Simulation summary

Within DFT-r2SCAN, a neutral vacant Si site in orthorhombic AlSiP3 (Pnma) (Si-rich regime) (remark: ends as P on Si's site beside a vacancy of P) is found to have a change of net moment of 0.0 μB.